At the rVV10 level, ZrSeTe (space group C2/m) (+0.8% uniaxial strain along [100]) shows a DOS near E$_{F}$ (about ±0.2 eV) of 0.167 states/eV per atom, an energy relative to the unstrained structure of 0.195 meV per atom and a uniaxial stress (tension positive) of 0.259 GPa. According to HSE06, orthorhombic WP$_{2}$ (shear strain of +4.5% between the [010] and [100] directions) has a DOS near E$_{F}$ (about ±0.2 eV) of 0.138 states/eV per atom. According to r2SCAN, Sc$_{2}$AuGa$_{3}$ (space group No. 156) has a DOS near E$_{F}$ (about ±0.2 eV) of 0.225 states/eV per atom, a ħω_p (directional average) of 2.269 eV, an in-plane Drude plasma frequency of 2.562 eV, a free-carrier plasma energy in the c direction of 1.522 eV, a directionally averaged resistivity–mean free path product of 42.34 10⁻¹⁶ Ω m² and a product of resistivity and electron mean free path in the ab plane of 33.83 10⁻¹⁶ Ω m². According to TM, ZrIr2SSe5 (space group Cm) has a DOS near E$_{F}$ (about ±0.2 eV) of 0.480 states/eV per atom. According to PBEsol, Hf3Al2B4 (space group R32) (-1.6% uniaxial strain along [1-100]) has a DOS near E$_{F}$ (about ±0.2 eV) of 0.126 states/eV per atom, an energy relative to the unstrained structure of 2.822 meV per atom and a uniaxial stress (tension positive) of -4.682 GPa. At the r2SCAN+D3(BJ) level, La$_{2}$Au$_{3}$Cu (space group No. 25) shows a DOS near E$_{F}$ (about ±0.2 eV) of 0.672 states/eV per atom. At the HSE06 level, Nb2Mn (space group I4/mmm) shows a DOS near E$_{F}$ (about ±0.2 eV) of 0.363 states/eV per atom, a mean Fermi velocity ⟨v$_{F}$⟩ of 6.978 10⁵ m/s, an arithmetic mean of the Voigt and Reuss shear moduli of 101.8 GPa, a Hill Young's modulus E$_{H}$ of 263.8 GPa, an elastic modulus C$_{11}$ of 378.7 GPa and an elastic modulus C$_{12}$ of 136.4 GPa. At the PBEsol level, Y$_{2}$ZrAs$_{3}$ (space group No. 139) shows a DOS near E$_{F}$ (about ±0.2 eV) of 0.289 states/eV per atom, an arithmetic mean of the Voigt and Reuss shear moduli of 61.60 GPa, a Hill Young's modulus E$_{H}$ of 152.4 GPa, an elastic modulus C$_{11}$ of 172.1 GPa, an elastic modulus C$_{12}$ of 91.41 GPa and an elastic modulus C$_{13}$ of 24.48 GPa. According to PBEsol, CaMgAu$_{2}$ (space group No. 123) has a DOS near E$_{F}$ (about ±0.2 eV) of 0.401 states/eV per atom, a mean Fermi velocity ⟨v$_{F}$⟩ of 8.267 10⁵ m/s, an arithmetic mean of the Voigt and Reuss shear moduli of 27.74 GPa, a Hill Young's modulus E$_{H}$ of 73.61 GPa, an elastic modulus C$_{11}$ of 87.62 GPa and an elastic modulus C$_{12}$ of 61.29 GPa. According to r2SCAN, Sc$_{4}$Ir$_{2}$Au (space group No. 166) has a DOS near E$_{F}$ (about ±0.2 eV) of 0.460 states/eV per atom. At the PBEsol level, Sc$_{3}$Pd$_{2}$Zn$_{3}$Si (space group No. 189) (remark: doubtful) shows a DOS near E$_{F}$ (about ±0.2 eV) of 0.501 states/eV per atom. According to r2SCAN, ordered Hf$_{0.5}$Zr$_{0.5}$STe (space group No. 164) (+1.5% isotropic strain within the (0001) plane) has a DOS near E$_{F}$ (about ±0.2 eV) of 0.272 states/eV per atom.